Relaxed structures from a DFT study of interstitial Cu at the Ga core of the 30° Shockley partial in GaSb (F-43m)

They can include metastable forms and reference structures, such as a clean host or a free molecule. Learned potentials proposed many of the starting structures, and made any amorphous part.

The defect in the perfect supercell (CuGa288Sb288, charge +1), relaxed in r2SCAN:
577
Lattice="22.5373 -21.2484 0 22.5373 21.2484 0 0 0 17.3492" pbc="T T T"
Sb 22.537 -18.591 -0.001
Ga 25.041 -17.707 -0.001
Sb 17.529 -15.05 -0.002
Ga 27.543 -14.167 0
Sb 12.52 -11.51 -0.001
Ga 15.024 -10.624 -0.002
Ga 30.044 -10.623 0.003
Sb 15.024 -7.969 -0.001
Ga 10.018 -7.084 -0.001
Ga 17.527 -7.084 -0.002
Sb 10.017 -4.428 -0.001
Sb 17.527 -4.428 -0.001
Sb 40.069 -4.42 0.002
Ga 5.011 -3.541 -0.001
Ga 12.52 -3.545 -0.001
Ga 27.537 -3.536 -0.001
Ga 35.055 -3.535 0.003
Sb 5.009 -0.886 -0.001
Sb 12.52 -0.888 -0.001
Sb 20.032 -0.886 -0.001
Sb 42.572 -0.882 -0.001
Ga 0.003 0.002 -0.001
Ga 7.513 -0.003 -0.001
Ga 15.025 -0.009 0.001
Ga 22.535 0.001 -0.002
Ga 37.563 0.004 0
Sb 15.028 2.647 0.006
Sb 7.51 2.654 -0.001
Sb 22.537 2.656 -0.001
Ga 10.014 3.535 0
Ga 17.53 3.536 0
Ga 25.04 3.543 -0.001
Ga 40.067 3.543 -0.001
Sb 10.012 6.193 0.002
Sb 17.536 6.194 0.006
Sb 25.042 6.198 -0.001
Ga 12.514 7.072 0.014
Ga 20.041 7.078 0.003
Ga 27.546 7.084 -0.001
Ga 35.058 7.083 -0.002
Sb 12.521 9.732 0.008
Sb 20.04 9.734 0.006
Sb 27.546 9.739 -0.001
Ga 22.544 10.625 0
Ga 30.051 10.625 -0.001
Sb 15.032 13.283 0.008
Sb 22.548 13.28 0.006
Sb 30.051 13.28 -0.001
Ga 17.538 14.177 0.014
Ga 25.051 14.168 0.002
Sb 25.044 16.823 -0.001
Ga 20.039 17.712 0
Ga 32.528 -7.064 0.095
Ga 21.286 -17.706 2.167
Sb 21.284 -15.05 2.167
Sb 28.794 -15.053 2.168
Ga 16.277 -14.165 2.167
Ga 23.788 -14.165 2.167
Sb 16.276 -11.51 2.167
Sb 23.786 -11.509 2.165
Sb 31.296 -11.513 2.167
Ga 11.269 -10.625 2.167
Ga 18.779 -10.624 2.166
Ga 26.289 -10.623 2.165
Sb 11.269 -7.969 2.167
Sb 18.779 -7.969 2.167
Sb 26.287 -7.967 2.166
Sb 33.821 -7.978 2.204
Ga 13.772 -7.084 2.167
Ga 21.282 -7.082 2.166
Ga 28.787 -7.076 2.171
Ga 36.317 -7.07 2.177
Sb 6.262 -4.427 2.168
Sb 13.772 -4.429 2.167
Sb 21.282 -4.426 2.167
Sb 28.791 -4.422 2.166
Sb 36.312 -4.419 2.167
Ga 8.765 -3.543 2.167
Ga 16.276 -3.545 2.168
Ga 23.784 -3.539 2.167
Ga 31.292 -3.533 2.171
Ga 38.817 -3.533 2.171
Sb 1.253 -0.884 2.167
Sb 8.764 -0.887 2.167
Sb 16.277 -0.89 2.17
Sb 23.787 -0.884 2.167
Sb 31.299 -0.879 2.166
Sb 38.815 -0.88 2.168
Ga 3.757 0 2.167
Ga 11.268 -0.004 2.167
Ga 18.78 -0.002 2.168
Ga 26.289 0.003 2.167
Ga 33.803 0.005 2.166
Ga 41.321 0.004 2.168
Sb 3.755 2.655 2.167
Sb 11.267 2.653 2.168
Sb 18.782 2.654 2.169
Sb 26.292 2.658 2.167
Sb 33.805 2.659 2.166
Sb 41.319 2.658 2.167
Ga 6.259 3.539 2.168
Ga 13.771 3.535 2.17
Ga 21.285 3.54 2.169
Ga 28.796 3.544 2.167
Ga 36.309 3.544 2.167
Sb 13.774 6.193 2.177
Sb 21.289 6.195 2.172
Sb 28.797 6.199 2.167
Sb 36.31 6.199 2.167
Ga 8.759 7.078 2.17
Ga 16.277 7.081 2.169
Ga 23.792 7.083 2.169
Ga 31.301 7.084 2.167
Sb 16.278 9.739 2.165
Sb 23.792 9.739 2.169
Sb 31.302 9.739 2.167
Ga 11.26 10.615 2.177
Ga 18.784 10.625 2.169
Ga 26.296 10.625 2.168
Sb 18.786 13.281 2.177
Sb 26.298 13.28 2.17
Ga 21.291 14.17 2.17
Ga 28.802 14.166 2.168
Sb 21.288 16.824 2.168
Ga 23.793 17.709 2.167
Sb 22.537 -18.591 4.336
Ga 25.041 -17.707 4.336
Sb 25.039 -15.051 4.335
Sb 17.529 -15.05 4.336
Ga 20.033 -14.165 4.335
Ga 27.541 -14.166 4.336
Sb 12.521 -11.51 4.336
Sb 20.031 -11.509 4.335
Sb 27.539 -11.51 4.333
Ga 15.024 -10.625 4.336
Ga 22.534 -10.623 4.334
Ga 30.04 -10.622 4.333
Sb 15.024 -7.969 4.336
Sb 22.534 -7.968 4.335
Sb 30.043 -7.966 4.335
Ga 10.018 -7.084 4.336
Ga 17.527 -7.084 4.336
Ga 25.035 -7.08 4.335
Sb 10.017 -4.428 4.336
Sb 17.528 -4.429 4.337
Sb 25.037 -4.425 4.335
Sb 32.55 -4.42 4.335
Sb 40.069 -4.423 4.337
Ga 5.01 -3.542 4.336
Ga 12.52 -3.544 4.336
Ga 20.03 -3.541 4.336
Ga 27.538 -3.536 4.335
Ga 35.053 -3.532 4.333
Sb 5.008 -0.886 4.336
Sb 12.52 -0.888 4.336
Sb 20.031 -0.885 4.336
Sb 27.542 -0.882 4.335
Sb 35.057 -0.879 4.334
Sb 42.572 -0.882 4.336
Ga 0.002 0.002 4.336
Ga 7.512 -0.002 4.336
Ga 15.024 -0.004 4.337
Ga 22.535 0.001 4.336
Ga 30.045 0.005 4.335
Ga 37.562 0.005 4.336
Sb 7.511 2.654 4.336
Sb 15.025 2.653 4.338
Sb 22.537 2.656 4.337
Sb 30.048 2.659 4.335
Sb 37.562 2.659 4.335
Ga 10.014 3.537 4.336
Ga 17.528 3.54 4.336
Ga 25.04 3.543 4.336
Ga 32.552 3.545 4.334
Ga 40.067 3.544 4.336
Sb 10.014 6.194 4.337
Sb 17.529 6.197 4.337
Sb 25.042 6.198 4.337
Sb 32.553 6.199 4.335
Ga 12.517 7.077 4.343
Ga 20.034 7.083 4.338
Ga 27.546 7.084 4.336
Ga 35.058 7.083 4.336
Sb 12.522 9.733 4.337
Sb 20.034 9.739 4.337
Sb 27.546 9.739 4.337
Ga 15.023 10.626 4.332
Ga 22.539 10.626 4.336
Ga 30.051 10.625 4.336
Sb 15.031 13.282 4.337
Sb 22.54 13.281 4.338
Sb 30.052 13.28 4.337
Ga 17.534 14.171 4.343
Ga 25.045 14.167 4.337
Sb 25.043 16.822 4.336
Ga 20.037 17.712 4.336
Ga 32.542 -7.074 4.351
Ga 21.286 -17.706 6.504
Sb 21.284 -15.05 6.504
Sb 28.794 -15.053 6.503
Ga 16.277 -14.165 6.504
Ga 23.788 -14.165 6.504
Sb 16.276 -11.51 6.504
Sb 23.785 -11.509 6.503
Sb 31.295 -11.511 6.498
Ga 11.269 -10.624 6.505
Ga 18.779 -10.624 6.504
Ga 26.286 -10.622 6.501
Ga 33.794 -10.622 6.493
Sb 11.269 -7.969 6.505
Sb 18.779 -7.969 6.504
Sb 26.288 -7.967 6.503
Sb 33.804 -7.966 6.508
Ga 13.773 -7.084 6.505
Ga 21.281 -7.082 6.503
Ga 28.788 -7.077 6.501
Ga 36.304 -7.072 6.493
Sb 6.261 -4.427 6.505
Sb 13.772 -4.428 6.505
Sb 21.282 -4.426 6.504
Sb 28.792 -4.423 6.502
Sb 36.309 -4.419 6.498
Ga 8.765 -3.543 6.504
Ga 16.276 -3.543 6.505
Ga 23.784 -3.539 6.503
Ga 31.293 -3.534 6.501
Ga 38.814 -3.534 6.501
Sb 1.253 -0.884 6.504
Sb 8.764 -0.887 6.504
Sb 16.276 -0.887 6.505
Sb 23.787 -0.884 6.504
Sb 31.299 -0.88 6.503
Sb 38.815 -0.881 6.504
Ga 3.757 0 6.504
Ga 11.268 -0.004 6.504
Ga 18.779 -0.001 6.505
Ga 26.289 0.004 6.503
Ga 33.802 0.007 6.501
Ga 41.32 0.004 6.504
Sb 3.755 2.656 6.504
Sb 11.268 2.652 6.504
Sb 18.78 2.656 6.505
Sb 26.292 2.659 6.504
Sb 33.805 2.661 6.503
Sb 41.319 2.658 6.504
Ga 6.259 3.539 6.504
Ga 13.771 3.535 6.506
Ga 21.284 3.541 6.505
Ga 28.795 3.545 6.503
Ga 36.31 3.544 6.504
Sb 13.774 6.193 6.509
Sb 21.286 6.197 6.505
Sb 28.798 6.199 6.504
Sb 36.31 6.199 6.504
Ga 8.758 7.081 6.501
Ga 16.276 7.081 6.505
Ga 23.79 7.084 6.505
Ga 31.302 7.084 6.504
Sb 16.279 9.738 6.498
Sb 23.79 9.739 6.505
Sb 31.302 9.739 6.505
Ga 18.783 10.626 6.505
Ga 26.295 10.625 6.505
Sb 18.786 13.281 6.509
Sb 26.295 13.28 6.505
Ga 21.291 14.169 6.506
Ga 28.8 14.166 6.505
Sb 21.288 16.824 6.504
Ga 23.793 17.709 6.504
Ga 15.011 10.635 8.65
Sb 22.537 -18.591 8.673
Ga 25.041 -17.707 8.673
Sb 17.529 -15.05 8.673
Sb 25.04 -15.051 8.673
Ga 20.032 -14.165 8.673
Ga 27.543 -14.166 8.672
Sb 12.521 -11.509 8.673
Sb 20.031 -11.51 8.673
Sb 27.537 -11.51 8.669
Ga 15.025 -10.624 8.673
Ga 22.533 -10.623 8.671
Ga 30.036 -10.62 8.659
Sb 15.025 -7.969 8.673
Sb 22.532 -7.968 8.671
Sb 30.042 -7.965 8.669
Ga 10.018 -7.084 8.673
Ga 17.528 -7.083 8.673
Ga 25.033 -7.079 8.67
Ga 32.541 -7.074 8.666
Sb 10.017 -4.428 8.673
Sb 17.528 -4.428 8.673
Sb 25.036 -4.425 8.671
Sb 32.549 -4.42 8.669
Sb 40.07 -4.42 8.669
Ga 5.011 -3.541 8.673
Ga 12.52 -3.544 8.673
Ga 20.03 -3.541 8.672
Ga 27.537 -3.535 8.668
Ga 35.05 -3.529 8.659
Sb 5.008 -0.886 8.673
Sb 12.52 -0.888 8.673
Sb 20.032 -0.885 8.673
Sb 27.541 -0.881 8.671
Sb 35.056 -0.876 8.669
Sb 42.572 -0.882 8.672
Ga 0.003 0.002 8.673
Ga 7.512 -0.003 8.673
Ga 15.024 -0.005 8.674
Ga 22.535 0.001 8.673
Ga 30.044 0.007 8.67
Ga 37.562 0.004 8.672
Sb 7.51 2.654 8.672
Sb 15.026 2.652 8.673
Sb 22.537 2.656 8.673
Sb 30.048 2.661 8.672
Sb 37.562 2.658 8.673
Ga 10.014 3.535 8.672
Ga 17.529 3.539 8.674
Ga 25.04 3.543 8.673
Ga 32.552 3.545 8.671
Ga 40.067 3.543 8.673
Sb 10.012 6.192 8.669
Sb 17.53 6.197 8.673
Sb 25.042 6.198 8.673
Sb 32.554 6.2 8.673
Ga 12.512 7.078 8.671
Ga 20.036 7.081 8.675
Ga 27.546 7.084 8.673
Ga 35.058 7.084 8.673
Sb 12.514 9.736 8.656
Sb 20.034 9.738 8.673
Sb 27.546 9.739 8.673
Ga 22.54 10.625 8.674
Ga 30.051 10.624 8.673
Sb 15.026 13.288 8.656
Sb 22.542 13.281 8.673
Sb 30.051 13.28 8.673
Ga 17.531 14.176 8.671
Ga 25.046 14.167 8.674
Sb 25.044 16.822 8.673
Ga 20.039 17.712 8.672
Ga 21.286 -17.706 10.841
Sb 21.284 -15.051 10.842
Sb 28.795 -15.053 10.841
Ga 16.277 -14.165 10.842
Ga 23.788 -14.165 10.841
Sb 16.276 -11.509 10.842
Sb 23.784 -11.509 10.84
Sb 31.286 -11.512 10.827
Ga 11.269 -10.624 10.842
Ga 18.78 -10.624 10.841
Ga 26.285 -10.622 10.836
Ga 33.78 -10.615 10.803
Sb 11.269 -7.969 10.842
Sb 18.78 -7.969 10.842
Sb 26.284 -7.966 10.838
Sb 33.8 -7.964 10.837
Ga 13.773 -7.084 10.842
Ga 21.282 -7.082 10.841
Ga 28.782 -7.074 10.83
Ga 36.294 -7.061 10.803
Sb 6.261 -4.427 10.842
Sb 13.772 -4.428 10.842
Sb 21.282 -4.426 10.841
Sb 28.788 -4.42 10.836
Sb 36.308 -4.411 10.827
Ga 8.765 -3.543 10.842
Ga 16.276 -3.544 10.842
Ga 23.785 -3.539 10.84
Ga 31.288 -3.529 10.83
Ga 38.817 -3.536 10.834
Sb 1.254 -0.884 10.841
Sb 8.764 -0.887 10.841
Sb 16.277 -0.888 10.842
Sb 23.787 -0.884 10.841
Sb 31.297 -0.877 10.838
Sb 38.816 -0.882 10.841
Ga 3.758 0 10.841
Ga 11.268 -0.006 10.842
Ga 18.78 -0.002 10.842
Ga 26.289 0.003 10.84
Ga 33.801 0.007 10.837
Ga 41.321 0.003 10.841
Sb 3.756 2.656 10.841
Sb 11.267 2.652 10.84
Sb 18.782 2.654 10.841
Sb 26.292 2.658 10.841
Sb 33.804 2.661 10.84
Sb 41.319 2.658 10.842
Ga 6.259 3.539 10.841
Ga 13.772 3.53 10.842
Ga 21.285 3.54 10.842
Ga 28.796 3.543 10.841
Ga 36.31 3.544 10.841
Sb 13.776 6.191 10.836
Sb 21.288 6.196 10.842
Sb 28.797 6.199 10.842
Sb 36.31 6.199 10.842
Ga 8.761 7.079 10.834
Ga 16.279 7.076 10.845
Ga 23.792 7.083 10.842
Ga 31.302 7.084 10.842
Sb 16.279 9.738 10.808
Sb 23.792 9.739 10.842
Sb 31.302 9.739 10.842
Ga 18.789 10.625 10.845
Ga 26.296 10.625 10.842
Sb 18.788 13.28 10.836
Sb 26.296 13.28 10.842
Ga 21.296 14.171 10.842
Ga 28.801 14.166 10.842
Sb 21.289 16.825 10.841
Ga 23.795 17.71 10.842
Sb 22.537 -18.591 13.01
Ga 25.042 -17.707 13.01
Sb 17.529 -15.05 13.01
Sb 25.04 -15.051 13.01
Ga 20.033 -14.165 13.01
Ga 27.543 -14.166 13.009
Sb 12.52 -11.51 13.01
Sb 20.031 -11.51 13.01
Sb 27.536 -11.51 13.006
Ga 15.024 -10.624 13.01
Ga 22.534 -10.623 13.009
Ga 30.033 -10.614 12.986
Sb 15.024 -7.969 13.011
Sb 22.534 -7.968 13.01
Sb 30.03 -7.96 13.001
Ga 10.018 -7.084 13.011
Ga 17.527 -7.084 13.01
Ga 25.036 -7.08 13.009
Ga 32.524 -7.061 12.979
Sb 10.017 -4.428 13.011
Sb 17.528 -4.428 13.01
Sb 25.036 -4.425 13.009
Sb 32.54 -4.411 13.001
Sb 40.069 -4.415 13.009
Ga 5.011 -3.541 13.011
Ga 12.521 -3.545 13.011
Ga 20.03 -3.542 13.01
Ga 27.537 -3.536 13.007
Ga 35.043 -3.528 12.986
Sb 5.009 -0.886 13.01
Sb 12.52 -0.888 13.011
Sb 20.032 -0.886 13.01
Sb 27.542 -0.882 13.009
Sb 35.055 -0.876 13.006
Sb 42.572 -0.881 13.01
Ga 0.004 0.002 13.01
Ga 7.513 -0.003 13.01
Ga 15.024 -0.006 13.011
Ga 22.535 0 13.01
Ga 30.045 0.004 13.009
Ga 37.562 0.004 13.009
Sb 7.51 2.653 13.01
Sb 15.026 2.651 13.011
Sb 22.537 2.656 13.011
Sb 30.048 2.658 13.01
Sb 37.562 2.658 13.01
Ga 10.015 3.531 13.01
Ga 17.53 3.535 13.01
Ga 25.041 3.542 13.01
Ga 32.552 3.544 13.01
Ga 40.067 3.543 13.01
Sb 10.007 6.192 13.009
Sb 17.534 6.194 13.01
Sb 25.042 6.198 13.011
Sb 32.553 6.199 13.01
Ga 12.536 6.986 13.041
Ga 20.039 7.079 13.011
Ga 27.546 7.084 13.011
Ga 35.058 7.083 13.01
Sb 12.491 9.677 12.96
Sb 20.039 9.735 13.01
Sb 27.547 9.739 13.011
Ga 15.067 10.595 12.99
Ga 22.544 10.626 13.011
Ga 30.051 10.625 13.01
Sb 15.074 13.329 12.96
Sb 22.542 13.281 13.011
Sb 30.051 13.28 13.011
Ga 17.626 14.184 13.041
Ga 25.047 14.168 13.011
Sb 25.044 16.823 13.011
Ga 20.043 17.713 13.01
Cu 13.176 11.932 14.145
Ga 21.286 -17.706 15.179
Sb 21.285 -15.051 15.179
Sb 28.794 -15.051 15.179
Ga 16.276 -14.165 15.179
Ga 23.788 -14.165 15.179
Sb 16.276 -11.51 15.179
Sb 23.786 -11.509 15.178
Sb 31.27 -11.51 15.162
Ga 33.765 -10.653 15.205
Ga 11.269 -10.625 15.179
Ga 18.779 -10.624 15.179
Ga 26.288 -10.622 15.178
Sb 11.269 -7.969 15.179
Sb 18.779 -7.969 15.179
Sb 26.289 -7.967 15.179
Sb 33.737 -7.919 15.196
Ga 13.773 -7.084 15.179
Ga 21.282 -7.082 15.178
Ga 28.788 -7.073 15.176
Ga 36.325 -7.034 15.205
Sb 6.261 -4.427 15.179
Sb 13.772 -4.428 15.179
Sb 21.282 -4.426 15.179
Sb 28.789 -4.42 15.177
Sb 36.301 -4.396 15.162
Ga 8.765 -3.544 15.179
Ga 16.276 -3.544 15.179
Ga 23.785 -3.539 15.178
Ga 31.29 -3.536 15.176
Ga 38.821 -3.536 15.182
Sb 1.254 -0.883 15.179
Sb 8.764 -0.888 15.179
Sb 16.276 -0.888 15.18
Sb 23.787 -0.884 15.179
Sb 31.299 -0.881 15.179
Sb 38.813 -0.881 15.179
Ga 3.759 0.001 15.179
Ga 11.268 -0.006 15.179
Ga 18.78 -0.002 15.179
Ga 26.289 0.003 15.178
Ga 33.802 0.004 15.178
Ga 41.32 0.002 15.179
Sb 3.756 2.657 15.179
Sb 11.267 2.651 15.18
Sb 18.782 2.654 15.18
Sb 26.292 2.658 15.179
Sb 33.805 2.659 15.178
Sb 41.318 2.658 15.179
Ga 6.26 3.54 15.179
Ga 13.775 3.518 15.186
Ga 21.286 3.54 15.179
Ga 28.796 3.544 15.179
Ga 36.309 3.543 15.179
Sb 13.792 6.177 15.215
Sb 21.288 6.196 15.181
Sb 28.797 6.199 15.179
Sb 36.31 6.198 15.179
Ga 8.763 7.076 15.182
Ga 16.292 7.072 15.183
Ga 23.792 7.083 15.18
Ga 31.302 7.084 15.179
Sb 16.287 9.732 15.185
Sb 23.792 9.739 15.18
Sb 31.302 9.739 15.179
Ga 18.797 10.614 15.183
Ga 26.296 10.625 15.179
Sb 18.808 13.27 15.215
Sb 26.296 13.28 15.18
Ga 21.309 14.171 15.186
Ga 28.8 14.166 15.179
Sb 21.289 16.825 15.18
Ga 23.795 17.71 15.179
Sb 25.04 -15.051 17.347
Ga 20.032 -14.165 17.347
Sb 20.031 -11.51 17.347
Sb 27.541 -11.51 17.345
Ga 22.534 -10.623 17.347
Sb 22.534 -7.968 17.347
Sb 30.037 -7.968 17.347
Ga 25.036 -7.08 17.347
Sb 25.036 -4.425 17.347
Sb 32.55 -4.415 17.347
Ga 20.03 -3.541 17.347
Sb 27.542 -0.881 17.347
Sb 35.058 -0.881 17.345
Ga 30.045 0.004 17.347
Sb 30.048 2.659 17.347
Sb 37.562 2.659 17.347
Ga 32.552 3.544 17.347
Sb 32.553 6.199 17.347
Ga 15.024 10.625 17.347
